{"compound": "Ti2FeRuCo2Al2", "space_group": "P-4m2", "method": "MS-B86bl", "E_f [eV atom⁻¹]": -0.70}
{"compound": "PdPtNi6", "space_group": "P-6m2", "system": "FM spin arrangement", "method": "DFT-PBEsol", "E_f [eV atom⁻¹]": 0.00}
{"compound": "Hf4NbMoSe6Te6", "space_group": "P1", "method": "rVV10", "E_f [eV atom⁻¹]": -0.77}
{"compound": "W2GePt3", "space_group": "Cm", "method": "PET-OMAD-S (machine-learned potential)", "E_f [eV atom⁻¹]": -0.13}
{"compound": "Ba2CaNbO6", "space_group": "C2/m", "method": "vdW-DF", "remark": "doubtful: it includes the strain energy of another functional's geometry", "E_f [eV atom⁻¹]": -3.14}
{"compound": "Sn3Zn2SeTe4", "space_group": "R3m", "method": "DFT-HSE06", "remark": "doubtful: it includes the strain energy of another functional's geometry", "E_f [eV atom⁻¹]": -0.28}
{"compound": "Ti3WSe3Te5", "space_group": "P3m1", "method": "rev-vdW-DF2", "E_f [eV atom⁻¹]": -0.61}
{"compound": "Mg2ScWO6", "space_group": "R3", "method": "DFT-r2SCAN", "E_f [eV atom⁻¹]": -2.89}
{"compound": "Li2TeS4", "space_group": "I-42m", "method": "vdW-DF2", "E_f [eV atom⁻¹]": -0.61}
{"compound": "PdAuAl2", "space_group": "Fm-3m", "method": "DFT-r2SCAN", "E_f [eV atom⁻¹]": -0.60}
{"compound": "InAl4N2As3", "space_group": "I-4m2", "method": "optB86b-vdW", "E_f [eV atom⁻¹]": -0.48}
{"compound": "KAlBiH", "space_group": "P3m1", "method": "DFT-HSE06", "E_f [eV atom⁻¹]": -0.33}
{"compound": "Nb3P4", "space_group": "Immm", "method": "OFR2", "E_f [eV atom⁻¹]": -0.25}
{"compound": "Hf2TiS6", "space_group": "P-31m", "method": "DFT-r2SCAN", "remark": "doubtful: it includes the strain energy of another functional's geometry", "E_f [eV atom⁻¹]": -1.71}
{"compound": "Ag7Cu", "space_group": "P4/mmm", "method": "MACE-MPA-0 (machine-learned potential)", "E_f [eV atom⁻¹]": 0.03}
{"compound": "Sc4W3S", "space_group": "Cmmm", "method": "BEEF-vdW", "E_f [eV atom⁻¹]": 0.34}
{"compound": "Co3Cu3C2", "space_group": "R32", "method": "PET-OMat-S (machine-learned potential)", "E_f [eV atom⁻¹]": 0.28}
{"compound": "CdZn5Se2Te4", "space_group": "P3m1", "method": "SCAN", "remark": "doubtful: it includes the strain energy of another functional's geometry", "E_f [eV atom⁻¹]": -0.53}
{"compound": "Hf5TaSiC3", "space_group": "P3m1", "method": "revTPSS", "E_f [eV atom⁻¹]": -0.61}
{"compound": "YCoAlGa", "space_group": "Cmc2_1", "method": "DFT-PBEsol", "E_f [eV atom⁻¹]": -0.57}
{"compound": "chalcopyrite CuGaS2", "method": "vdW-DF3-opt2", "E_f [eV atom⁻¹]": -0.67}
{"compound": "Ag2AuAl", "space_group": "P4/mmm", "method": "DFT-r2SCAN", "E_f [eV atom⁻¹]": -0.06}
{"compound": "Mo4NbN4", "space_group": "I4/m", "method": "DFT-PBEsol", "E_f [eV atom⁻¹]": -0.55}
{"compound": "LaIrSn2", "space_group": "Cmcm", "method": "r2SCAN+rVV10+SOC", "remark": "doubtful: it includes the strain energy of another functional's geometry", "E_f [eV atom⁻¹]": -0.77}
{"compound": "Ba3C", "space_group": "Cmme", "method": "rev-vdW-DF2", "E_f [eV atom⁻¹]": 0.50}
{"compound": "AuBr3", "space_group": "P2_1/c", "measured": "formation enthalpy -0.14 eV/atom (298 K)", "method": "rev-vdW-DF2", "E_f [eV atom⁻¹]": -0.36}
{"compound": "Sc4PtAuAg6", "space_group": "I4mm", "method": "DFT-r2SCAN", "E_f [eV atom⁻¹]": -0.51}
{"compound": "Hf3Ni2Si3Ge", "space_group": "Cm", "method": "DFT-r2SCAN", "E_f [eV atom⁻¹]": -0.74}
{"compound": "Y2ZrC3", "space_group": "P-3m1", "method": "mBEEF", "E_f [eV atom⁻¹]": -0.38}
{"compound": "SrCaIr3Rh", "space_group": "R-3m", "system": "R-3m configuration, 25% heteroatomic pairs", "method": "PET-OMat-S (machine-learned potential)", "E_f [eV atom⁻¹]": -0.35}
{"compound": "Ti3Sb", "space_group": "Cmcm", "method": "DFT-HSE06", "E_f [eV atom⁻¹]": -0.40}
{"compound": "ordered In0.625Ga0.375As", "space_group": "Pmm2", "system": "Pmm2 configuration, 38% heteroatomic pairs", "method": "DFT-r2SCAN", "E_f [eV atom⁻¹]": -0.39}